Calculated properties

With B2GP-PLYP-D3(BJ)//ωB97X-D3(BJ), we obtain for the gas-phase ion-pair formation e⁻ + α-terpinene → C9H13⁺ (SMILES C[CH]C1=CC=C(C)CC1) + CH3⁻ + e⁻ (parent molecule: 1-isopropyl-4-methyl-1,3-cyclohexadiene) (remark: not checked against measurements) a 0 K thermochemical threshold energy of 8.98 eV.
With ωB97X-D3(BJ), we obtain for gaseous GeFI⁻ (doublet, anion of: fluoroiodogermylene) an E_ZPE of 0.054 eV.
Calculations on the gas-phase dissociative electron attachment e⁻ + GeMeI2 → GeMeI + I⁻ with PBE0-D3(BJ)//ωB97X-D3(BJ) (remark: not checked against measurements) yield a 0 K thermochemical threshold energy of -1.33 eV.
With r2SCAN meta-GGA, we obtain for Au2Ca [Imma] (r2SCAN structure, axes a < b < c) a specific Sharvin conductance, (111) plane of 0.506 ×10¹⁵ S/m².
Calculations on outward hopping of O atoms at the IrAl(110) surface with Al/Ir termination (the most weakly bound atom of an adsorbed layer of 9.8 O atoms/nm² (5 per cell), with the others left on the surface, from its most stable site up to 2.15 Å deep to that on the surface) with rev-vdW-DF2 + harmonic transition-state theory (remark: not checked against measurements; the saddle leads to a state with another adatom moved) yield a log₁₀[k(200 °C)/s⁻¹] of 9.4, a log₁₀[k(300 °C)/s⁻¹] of 10.0 and a log₁₀[k(400 °C)/s⁻¹] of 10.4.
Calculations on a wurtzite AlN(0001) capacitor with Co(0001) electrodes under short-circuit boundary conditions (8 cation planes thick, hcp Co strained to fit the film, abrupt single-domain model) with RPBE on r²SCAN+rVV10 geometries (remark: not checked against measurements; an electrode reconstructed) yield an electric field across the film thickness (negative when opposing the polarisation) of 0.7 MV/cm.
Calculations on the gas-phase dissociation FeOCl → FeCl + O with r²SCAN-D4//ωB97X-D3(BJ) (remark: not checked against measurements; a ground state's spin is unsure) yield a bond dissociation energy (BDE) at 0 K of 5.08 eV.
With a collision-limit estimate on PBE0-D3(BJ), we obtain for the gas-phase reaction MoCl5(hmds) → MoCl5 + hmds (hmds: bis(trimethylsilyl)amido) (remark: not checked against measurements) a common logarithm of an upper bound on the high-pressure-limit rate constant in s⁻¹ at 200 °C of 6.5, a common logarithm of an upper bound on the high-pressure-limit rate constant in s⁻¹ at 300 °C of 9.1 and a common logarithm of an upper bound on the high-pressure-limit rate constant in s⁻¹ at 400 °C of 10.9.
With PBE0-D3(BJ), we obtain for gaseous NCl3 a molecular dipole of 0.38 D, an ε_HOMO of -8.14 eV, a calculated HOMO-LUMO separation of 5.02 eV, a zero-point correction of 16.9 kJ mol⁻¹, a S°(298 K) of 296 J/(mol K) and a harmonic wavenumber of the most intense infrared absorption of 687 1/cm.
With scalar-relativistic LDA, we obtain for a two-atom system of uncharged S and Ar in free space (lowest electronic state found, head-on collision, by centre-of-mass energy) (remark: not checked against measurements) a classical turning point at 1000 eV of 0.4384 Å and a classical turning point at 3000 eV of 0.2773 Å.
Calculations on the gas-phase dissociative electron attachment e⁻ + GaCl2(OMe) → GaCl(OMe)⁻ + Cl with PBE0-D3(BJ)//ωB97X-D3(BJ) (remark: not checked against measurements) yield a 0 K thermochemical threshold energy of 1.54 eV.
Calculations on (O2)_i in amorphous In–Ga–Zn–O (In:Ga:Zn = 5:1:6) (at a site beside a void where it rests at charge 0 as a triplet O2 molecule, with O bonded to Zn at 2.41 Å, and O bonded to Zn at 2.44 Å, Zn at 2.47 Å, Fermi level at the conduction band minimum, against O2 gas) with r2SCAN meta-GGA (remark: a learned potential made the glass; not checked against measurements, and a related check on crystals missed; without dispersion; one site in one model; in a larger cell the conduction band may take its electrons) yield an energy required to form the defect in charge state -2 of 0.50 eV.